Calculated properties

the MoCl3F···HF precursor complex on the gas-phase protolysis pathway to MoCl2F2 + HCl (triplet spin state) was studied in ωB97X-D3(BJ), where its H–Cl separation for the bond created by the reaction equals 2.44 angstrom and its MBO of the H–Cl bond that forms in the reaction equals 0.04.
the transition state of the gas-phase protolysis SnCl2I2 + HI → SnClI3 + HCl (singlet path) was studied in ωB97X-D3(BJ), where its r_H–Cl (forming bond) equals 1.54 angstrom and its Mayer's bond order for the nascent hydrogen-chlorine bond equals 0.47.
the reactant complex of the gas-phase protolysis Al(CH3O)2Cl + CH3OH → Al(CH3O)3 + HCl (singlet) was studied in ωB97X-D3(BJ), where its H–Cl separation for the bond created by the reaction equals 3.51 angstrom and its MBO of the H–Cl bond that forms in the reaction equals 0.00.
Within ωB97X-D3(BJ), the gas-phase formation of Co(SiCl3)Cl and HCl from CoCl2 and SiHCl3 by silylation is found to have a r_H–Cl (new bond in product 2) of 1.28 angstrom and a H–Cl Mayer bond order in the second product (new bond) of 0.99.